suredaite (PbSnS3), bismuth replacing tin (Bi_{Sn}), 1 of 8 replaced / rVV10 (remark: doubtful: the moment doesn't fit the electron count, so bands are partly filled on this k-mesh) / net spin magnetisation per cell: 0.583 μ_B / maximum local spin moment: 0.067 μ_B
Cs2PtH4 (P42/mnm), Cu substituting for Pt, 1 in 4 / r²SCAN / net spin magnetisation per cell: 1 μ_B / maximum local spin moment: 0.267 μ_B